{"compound": "InGaZnO4 in a low-density amorphous state at 5.24 g/cm³", "system": "In atom (with a share of the trapped electrons; neighbours O at 2.20 and 2.57 Å; nearest metal In at 3.46 Å; 2.91 Å from the defect) at interstitial H (charge -1; as a hydroxyl; nearest metals Zn at 2.4 Å, Zn at 2.4 Å, Ga at 2.6 Å, In at 2.9 Å and In at 3.5 Å)", "method": "r²SCAN", "remark": "such values missed their lab check, which had only other elements; a learned potential made the glass; it may ionize in a larger cell; metals trap two of the electrons, and in HSE06 such forms are almost never as stable as charge +1", "¹¹⁵In NMR quadrupolar coupling parameter C_Q [MHz]": -357, "electric field gradient asymmetry parameter": 0.27}